Simulation summary

formula & space group & method & real permittivity ε′ at 633 nm & imaginary relative permittivity (2nk) at 633 nm \\
\hline
Al$_7$AuLa$_2$ & P$\bar{4}$m2 & r2SCAN meta-GGA & -4.6 & 31 \\
In$_4$MgRu & I4/mcm & r2SCAN meta-GGA & 1.5 & 18 \\
TiFeSi2 & Pbam & r2SCAN meta-GGA & 6.5 & 20 \\
Au$_2$CaSb & Fm$\bar{3}$m & r2SCAN meta-GGA & -13 & 13 \\